Task: estimate the DD-r2SCAN result for a complex of nitrogen at the carbon position and nitrogen at the carbon position in 4H-silicon carbide (lowest-energy configuration for each charge state) (remark: the pair may not be bound; not checked against measurements).
Answer: lowest principal value of the elastic dipole (positive if it expands the crystal) (charge +2, Fermi level at the valence band top) -14.4 eV, middle principal value of the elastic dipole (positive if it expands the crystal) (charge +2, Fermi level at the valence band top) -4.9 eV and highest principal value of the elastic dipole (positive if it expands the crystal) (charge +2, Fermi level at the valence band top) -4.2 eV

Task: estimate the rev-vdW-DF2 result for the band of the bend of NH bonded to Al and Hf (mixed with the Hf-N stretch of NH bonded to Al and Hf; the higher in wavenumber of 2 such; one mode per cell) at the reacting site after the step N-H* + HfCl4 → N-HfCl3* + HCl on saturated AlN(10-10) with one Al–NH2 bond per topmost Al and one N–H bond per topmost N (cell covering 0.9 square nanometres) (remark: the product may have lower forms).
Answer: harmonic wavenumber 975 cm-1

Q: What does HSE06 on r2SCAN geometries give for an O atom (neighbours Zn at 1.94 Å (which has 3 O), Zn at 2.01 Å (4 O), In at 2.11 Å (5 O), In at 2.19 Å (6 O); 2.62 Å from the defect) at an O vacancy with one H 2.7 Å away (charge 0; as H on metal; the missing O was bonded to 2 In and 1 Zn; the metals nearest to the vacant site are In at 1.7 Å, Zn at 2.1 Å, In at 2.2 Å, In at 3.1 Å and Zn at 3.7 Å) in amorphous In-Zn mixed oxide with a molar In-to-Zn ratio of 1:1 (remark: a learned potential made the glass; this form is never the stable one in HSE06)?
A: The net s spin on the atom (in its PAW sphere) is 0.004 electrons and the net p spin on the atom (in its PAW sphere) is 0.035 electrons.

Task: estimate the r2SCAN+rVV10 result for a potassium interstitial in orthorhombic germanium selenide (remark: this charge state isn't settled).
Answer: distance from the K atom to its nearest neighbour, Se (charge +1) 2.77 Å and distance from the K atom to its nearest neighbour, Se (charge -1) 2.82 Å

Task: estimate the HSE06 result for a regular Si atom (as a self-trapping site) near the interface of amorphous SiO2 on amorphous InGaZnO4 (0.1 Å into the amorphous InGaZnO4 from interface 2, at a site bonded to 4 O) (remark: one site in one model).
Answer: net spin moment (charge state 0) 0.00 μB

Task: estimate the r²SCAN result for carbon at the oxygen position in rutile tin dioxide (spin magnetic moments of 1 and 0 μB in charge states +5 and +4, respectively, metastable in charge state +5) (remark: it has rearranged away from the named sites; one charge is never the lowest (negative U); the same atoms are lower as another defect; an unsure charge correction; one charge would lose its carrier to a band).
Answer: mass-weighted displacement ΔQ between the charge states (+5/+4) 4.22 amu^½ Å and largest displacement of an atom between the charge states (+5/+4) 0.31 Å

Task: estimate the r2SCAN+rVV10 result for SiHCl3 on pristine TiN(111) with an outermost Ti layer (coverage 1.08 per nm², reacted: split into SiH (on Ti) and 3 × Cl (on Ti), 3 Si-Cl bonds opened) (remark: this method missed its lab check; the slab's magnetism is unchecked; the slab's magnetism is probably much exaggerated; other products may be lower).
Answer: reactive adsorption energy from the gas (negative if exothermic) -8.02 eV

Task: estimate the DD-RSH-CAM result for beryllium at the cerium position in ceria (CeO2).
Answer: highest stable charge 4 e and lowest stable charge -2 e

Task: estimate the HSE06 result for a complex of substitutional arsenic and substitutional nitrogen in carbon (C) (space group Fd-3m) (charge +1, spin 1/2, about Cs symmetry, nucleus: C with 4 C at 1.48 to 1.55 Å, 1.48 Å from the atom with the most spin, mean of 2 alike).
Answer: principal ¹³C hyperfine value (smallest in size) -24.8 MHz, principal ¹³C hyperfine value (middle in size) -27.6 MHz, principal ¹³C hyperfine value (largest in size) -28.8 MHz and core-polarization part of the isotropic ¹³C hyperfine coupling 3.11 MHz

Q: What does r²SCAN give for a tantalum interstitial in beta-silicon nitride (spin magnetic moments of 0 and 1 μB in charge states -1 and -2, respectively, metastable in charge state -1) (remark: one charge is never the lowest (negative U); a lower electronic state was found; the same atoms are lower as another defect; this method missed its lab check)?
A: The transition level above valence band (-1/-2) is 3.27 eV and the transition level below conduction band (-1/-2) is 1.72 eV.

Task: estimate the r2SCAN ΔSCF on r2SCAN+rVV10 geometries result for a surface Zr atom (bonded to 6 O and H; 0.9 Å below the adsorbate-free surface's top heavy atom) beside intact adsorbed SiH2Cl2 on bare monoclinic ZrO2(-111) (coverage 0.75 per nm²) (remark: its lab check passed, but had no case like this; its calibration, in a metal, may not carry over; at best metastable, as a reacted form is lower; less sure for a transition metal in a compound).
Answer: core-level Zr 3d5/2 binding energy (from the vacuum level of the adsorbate-free surface, calibrated to one measured line) 186.69 eV

Q: What does HSE06 on r2SCAN geometries give for a Ga atom (bonded to 4 O; 2.90 Å from the defect) at an O vacancy holding one H (charge -1; as H on metal; the missing O was bonded to 2 Ga and 1 Zn; nearest metals Zn at 1.6 Å, Ga at 1.7 Å, Ga at 1.9 Å, Ga at 3.2 Å and Ga at 3.2 Å) in amorphous oxide with a metal composition of In:Ga:Zn = 1:4:1 (remark: such values missed their lab check; a learned potential made the glass; metals trap two of the electrons, and in HSE06 such forms are almost never as stable as charge +1)?
A: The quadrupole coupling C_Q of ⁷¹Ga is -23.5 MHz.

Q: What does LDA give for polar orthorhombic (Pca21) HfO2 with In on 6.25% of the cation sites and compensating vacancies on 1.56% of the O sites ((001) film at -2% biaxial strain, one quasi-random Hf30In2O63 cell, lowest unconstrained path found for polarization reversal in 32 formula units) (remark: not checked against measurements)?
A: The switching barrier is 35.1 meV per formula unit.

Q: What does ωB97M-V//ωB97X-D3(BJ) give for the gas-phase dissociation AsCl2(OiPr)⁺ → AsCl(OiPr) + Cl⁺ (remark: not checked against measurements; the ion is at best metastable)?
A: The dissociation energy at 0 K is 6.63 eV.

Q: What does RPBE-D3//r2SCAN+rVV10 give for O3 on GaN(10-10) with every top Ga capped by one NH2 and every top N capped by one H (adsorbed without dissociation, 1.01/nm²) (remark: not checked against measurements; at best metastable, as a reacted form is lower in r2SCAN+rVV10)?
A: The adsorption energy (negative if bound) is -0.62 eV.

Q: What does PBEsol give for polar orthorhombic (Pca21) HfO2 with C on 3.12% of the anion sites and compensating vacancies on 3.12% of the O sites (stress-free, Hf32C2O60 cell, single domain, axis 1 the long one and 3 along the polarization as counted from fluorite) (remark: not checked against measurements)?
A: The piezoelectric constant d33 is -2.1 pm/V, the piezoelectric constant d31 is -2.0 pm/V, the piezoelectric constant d32 is -1.5 pm/V, the piezoelectric constant d15 is -0.1 pm/V, the piezoelectric constant d24 is 8.8 pm/V and the piezoelectric constant d33,f of a clamped film (along c) is -3.28 pm/V.

Task: estimate the transition-state theory on PBEsol result for Ir/Ti(0001) (single adatom, 3% biaxial tensile strain) (remark: not checked against measurements; the prefactor is assumed, and may be tenfold off).
Answer: rate per path of exchange with a surface atom (25 °C) 0.00085 s⁻¹

Q: What does RPBE give for Zr at the (11-21)[1-100] symmetric tilt grain boundary in hcp Ru (one solute atom per 0.84 nm²) (remark: only its sign in r2SCAN was checked against measurements)?
A: The Rice-Wang change in the work of separation per solute atom (negative if embrittling) (solute at its most stable site on either fracture surface) is -1.21 eV.

Q: What does ωB97M-V//r2SCAN+rVV10 give for the reaction Ga* + 3 HCl(g) + CH3CN(g) → Ga vacancy holding 3 H + GaCl3(CH3CN)(g) at a top Ga atom (originally bonded to 3 O) on bare β-Ga2O3(010) (1.37 nm² cell) (remark: not checked against measurements; the surface is metastable, as it has a lower form)?
A: The overall reaction energy per atom removed is -4.81 eV.

Q: What does HSE06 give for fluorine incorporated in place of oxygen in an amorphous Ga-Zn-O network (Ga-to-Zn ratio of 1 to 2) (mean over 3 sites with 3 Zn around the defect's anion, Fermi level at the conduction band minimum, against ½F2 and ½O2) (remark: a learned potential made the glass; not checked against measurements; some of its traps are shallow in r2SCAN, and may ionise in a larger cell)?
A: The formation energy (charge -1) is 0.47 eV.

Q: What does r²SCAN give for GaSb (space group F-43m) doped with 2.7×10²⁰ cm⁻³ Te occupying 1.56% of the Sb sublattice (neutral dopants in a periodic supercell, lattice constants fixed at the undoped r2SCAN+rVV10 values, without SOC) (remark: not checked against measurements; the sampled k-points may miss some valleys)?
A: The Fermi level above the conduction band edge (undoped host with as many electrons in jellium) is 0.422 eV.

Q: What does HSE06-D3(BJ)//r2SCAN+rVV10 give for the reaction Zr* + 4 F* + 3 Zn(C2H5)2(g) → Zr vacancy + ZrF(C2H5)3(g) + 3 ZnF(C2H5)(g) at a top Zr atom (originally bonded to 6 F) on amorphous ZrF4 (1.39 nm² cell) (remark: r2SCAN+rVV10 missed its lab check on which materials etch; one site of one small amorphous model)?
A: The overall reaction energy per atom removed is 6.36 eV.

Q: What does r2SCAN+rVV10 with PBEsol's Born charges and ε∞ give for a superlattice of alternating (001) layers of perovskite BaTiO3 and BaSnO3 (1 and 1 cation planes in turn, stress-free, space group Amm2, pseudocubic axes a ≤ b, single domain at 0 K and fixed strain) (remark: this method missed its lab check)?
A: The mean static permittivity is 23.7, the static permittivity normal to the layers is 25.8, the static permittivity along a is 22.7, the static permittivity along b is 22.7 and the static permittivity along c is 25.8.

Task: estimate the r2SCAN+rVV10 on rev-vdW-DF2 geometries result for an ordered monolayer of the carboxylic acid C7H5F9O2 (R-COOH → RCOO* + ½ H2, R = 1H,1H,2H,2H-perfluorohexyl) on bare Mo(110) substrate (coverage 2.86 molecules nm⁻², 1 per surface cell) (remark: this kind of calculation missed its lab check; such changes were mostly too negative; a carboxylate has bent over, and binds through its carbon too).
Answer: change in work function on coating 0.59 eV